DFT results

Compound & Space group & System & Functional & Remark & Result \\
\hline
zircon (ZrSiO4) & - & F_O–La_Zr pair, charge +1, spin 1/2, about C1 symmetry, nucleus: Si with 4 O at 1.61 to 1.66 Å, 2.87 Å from the atom with the most spin & PBEsol on HSE06 geometries & the defect's images may have set the spin's place & net spin on the atom (in its Voronoi cell) -0.002 electrons \\
HfO2 & Pca21 & C_O–F_O pair, charge 0, spin 1/2, on the O site with 3 Hf at a mean 2.10 Å and the O site with 4 Hf at a mean 2.18 Å, about C1 symmetry, nucleus: Hf with 6 O at 2.04 to 2.29 Å and 1 C at 2.23 Å, 2.23 Å from the atom with the most spin & PBEsol on HSE06 geometries & this charge is never the stable one; the electron may be partly the host's own & net spin on the atom (in its Voronoi cell) 0.052 electrons \\
diamond-cubic Ge & Fd-3m & S on Ge's site next to Si on Ge's site, at the measured lattice, charge +1, spin 1/2, about Cs symmetry, nucleus: Ge with 4 Ge at 2.44 to 2.45 Å, 3.92 Å from the atom with the most spin, mean of 2 alike & HSE06 hybrid DFT & - & net spin on the atom (in its Voronoi cell) 0.031 electrons; net s spin on the atom (in its PAW sphere) 0.005 electrons; net p spin on the atom (in its PAW sphere) 0.011 electrons; net d spin on the atom (in its PAW sphere) 0.002 electrons \\
zinc-blende SiGe & - & Co_i, an ordered alloy, charge 0, spin 3/2, about Td symmetry, nucleus: Ge with 4 Si at 2.40 to 2.41 Å, 4.86 Å from the atom with the most spin, mean of 4 alike & PBEsol on HSE06 geometries & not a gapped ground state in this method & net spin on the atom (in its Voronoi cell) 0.015 electrons \\
HfZrO4 & Pc & Co on Hf's site, polar orthorhombic phase, Hf and Zr in alternate (001) planes, charge -2, spin 3/2, about C1 symmetry, nucleus: Zr with 7 O at 1.98 to 2.29 Å, 3.6 Å from the atom with the most spin & DD-PBE0 on HSE06 geometries & - & net spin on the atom (in its Voronoi cell) 0.004 electrons \\
hexagonal La2O3 & - & Y_La–V_O pair, charge +1, spin 1/2, on the O site with 6 La at a mean 2.73 Å, about Cs symmetry, nucleus: La with 6 O at 2.30 to 2.70 Å, 4.11 Å from the atom with the most spin & DD-PBE0 on HSE06 geometries & - & net spin on the atom (in its Voronoi cell) 0.117 electrons \\
4H-SiC & P63mc & substitutional vanadium on the Si site next to a Si-site vacancy, 4H polytype, charge -1, spin 1, on the hexagonal site of Si and the quasi-cubic site of Si, about Cs symmetry, nucleus: Si with 4 C at 1.84 to 1.90 Å, 1.84 Å from the atom with the most spin & r2SCAN on HSE06 geometries & - & net spin on the atom (in its Voronoi cell) 0.001 electrons \\
Si & - & Te_Si–Te_Si pair, charge +1, spin 1/2, about C3v symmetry, nucleus: Si with 3 Si at 2.33 to 2.34 Å and 1 Te at 2.57 Å, with the most spin, mean of 3 alike & r2SCAN on HSE06 geometries & probably depends on the cell's size & net spin on the atom (in its Voronoi cell) 0.086 electrons \\
BN & F-43m & Cr_B, charge -2, spin 5/2, about Td symmetry, nucleus: Cr with 4 N at 1.88 Å, part of the defect and with the most spin & PBEsol on HSE06 geometries & - & net spin on the atom (in its Voronoi cell) 3.286 electrons \\
GaN & - & Li_Ga–Mn_Ga pair, charge 0, spin 1, about Cs symmetry, nucleus: Mn with 4 N at 1.71 to 1.84 Å, part of the defect and with the most spin & PBEsol on HSE06 geometries & - & net spin on the atom (in its Voronoi cell) 1.754 electrons \\
zinc-blende GaP & F-43m & Cr on Ga's site, charge -2, spin 5/2, about Td symmetry, nucleus: Ga with 4 P at 2.35 to 2.36 Å, 7.72 Å from the atom with the most spin, mean of 12 alike & DD-PBE0 on HSE06 geometries & - & net spin on the atom (in its Voronoi cell) 0.004 electrons \\
baddeleyite (ZrO2) & - & Cl_O–F_i pair, charge -1, spin 1/2, on the O site with 3 Zr at a mean 2.09 Å, about C1 symmetry, nucleus: Zr with 7 O at 2.06 to 2.28 Å, 3.16 Å from the atom with the most spin & HSE06 hybrid DFT & - & net spin on the atom (in its Voronoi cell) 0.134 electrons; net s spin on the atom (in its PAW sphere) 0.009 electrons; net p spin on the atom (in its PAW sphere) 0.001 electrons; net d spin on the atom (in its PAW sphere) 0.094 electrons; net f spin on the atom (in its PAW sphere) 0.001 electrons \\